First-principles data

r²SCAN run on BaIn3Sn in Imm2 (remark: metallic, and in good metals electrons carry most of the heat) finished: bulk-to-shear modulus ratio = 3.85, longitudinal sound velocity vL = 2.89 km s⁻¹, shear wave velocity = 1.27 km s⁻¹, average sound velocity = 1.43 km s⁻¹, Debye temperature = 136 K, lower limit of lattice thermal conductivity = 0.31 W m⁻¹ K⁻¹
r²SCAN run on HgCaRb₂F₆ in Fm3̄m finished: number of electrons in occupied 4p states per Rb atom = 6.0, occupied Rb 4p band centre relative to the VBM = -8.29 eV, number of electrons in occupied 5d states per Hg atom = 9.9, occupied Hg 5d band centre relative to the VBM = -3.49 eV, number of electrons in occupied 2p states per F atom = 5.8, occupied F 2p band centre relative to the VBM = -1.94 eV
r²SCAN run on GaCuCoLa₂ in P2₁/m finished: average atomic basin volume of lanthanum from Bader analysis = 26.0 Å3, average atomic basin volume of cobalt from Bader analysis = 19.5 Å3, average atomic basin volume of copper from Bader analysis = 23.1 Å3, average atomic basin volume of gallium from Bader analysis = 20.2 Å3
r²SCAN run on Au₄Ag₃Mg in I4/mmm finished: real relative permittivity (n² − k²) at 633 nm = -15, imaginary permittivity ε″ at 633 nm = 6.0
HSE run on ZrHf₂N₄ in Cmcm finished: calculated minimum direct energy gap = 1.00 eV, calculated SOC-corrected band gap = 0.74 eV, calculated min. direct gap (incl. SOC) = 1.00 eV
r²SCAN run on GaInYLa in F4̄3m finished: average atomic basin volume of lanthanum from Bader analysis = 24.8 Å3, average atomic basin volume of yttrium from Bader analysis = 18.8 Å3, average atomic basin volume of indium from Bader analysis = 33.8 Å3, average atomic basin volume of gallium from Bader analysis = 30.2 Å3
r2SCAN+rVV10 run on FrSeH in I4/m finished: in-plane (ab) electron effective mass = 0.26 m0, conduction-band effective mass along c = 0.28 m0
r2SCAN shifted to the HSE06 gap run on TcSrH₉ in P6₃/mmc finished: ordinary refractive index at 589 nm = 2.02, refractive index for 589 nm light polarised parallel to the c-axis = 2.11
r²SCAN run on AgYSi in P6̄2m finished: solar energy absorption of an opaque layer = 51 %, visible light transmittance of a 10 nm film = 25 %, bandwidth of hyperbolic dispersion = 0.00 eV, mean interband ε″ (800–2500 nm) = 20
HSE run on V₂AgO₆ in C2/c finished: maximum absolute site-projected moment within Ag spheres = 0.53 Bohr magnetons
r²SCAN run on AuTa₂C in R3̄m finished: distance between the nearest tantalum and carbon atoms = 2.17 Å, distance between the nearest tantalum and gold atoms = 2.90 Å
r²SCAN run on La3Ir2Si2 in Cmcm finished: shear modulus = 39.3 GPa, Young modulus = 104 GPa, Poisson's ratio σ = 0.32, density = 9.09 g/cm3, bulk modulus (K) = 95.8 GPa, AU = 0.19
r²SCAN run on KSbP2S6 in P21 finished: valence-band hole effective mass at an angle of 22° to a = 1.5 m0, hole effective mass along a direction 12° from [101] = 2.0 m0, hole eff. mass (b direction) = 3.6 m0
r²SCAN run on Re₂ScO₆ in P2₁/c finished: 450 nm reflectance = 14 %, 550 nm reflectance = 18 %, 633 nm reflectance = 40 %, 650 nm reflectance = 41 %
HSE run on AuCs₃Ge₄ in Pmmn finished: calculated band gap = 1.34 eV
r2SCAN+rVV10 run on C₁₀H₇F₂N₃O in P1̄ finished: valence-band separation Ev1 − Ev2 = 0.04 eV
r²SCAN run on Zr₂Tl₃LiS₆ in C2/m finished: electron DOS effective mass = 3.6 m0, CB effective density of states at 300 K = 1.7e+20 cm^-3, ΔE to next CB = 0.04 eV, effective mass of a hole (m*h) = 0.34 m0, hole DOS effective mass = 0.43 m0, Nv at 300 K = 7e+18 cm^-3
r²SCAN run on Al₃AuNb₂ in P6₃/mmc finished: volume-normalized absorption cross section of a small nanosphere in water (400–700 nm) = 12 μm²/μm³, volume-normalized absorption cross section of a small nanosphere in water (700–1350 nm) = 4.4 μm²/μm³
r²SCAN run on Al₇Co₂Fe₂ in C2/m finished: second-order elastic constant C44 = 98.3 GPa, second-order elastic constant C55 = 105 GPa, second-order elastic constant C66 = 112 GPa, second-order elastic constant C15 = -5.5 GPa, second-order elastic constant C25 = 8.7 GPa, second-order elastic constant C35 = -8.7 GPa
r²SCAN run on HoCr4Al8 in I4/mmm finished: Fermi-level density of states = 0.28 per eV per atom
r²SCAN run on Fe₂BaP₂ in I4/mmm finished: net spin moment = 0.00 Bohr magnetons per atom
r2SCAN+rVV10 run on AgO₂F₂ in C2/m finished: E_form = -0.78 eV/atom
r²SCAN run on K₃CmF₈ in I4/mmm finished: in-plane (ab) electron effective mass = 16 m0, conduction-band effective mass along c = 23 m0
r²SCAN run on Ca3Ga2Al4 in C2/m finished: ρλ product along the least favorable axis = 44.3 ×10⁻¹⁶ Ω m²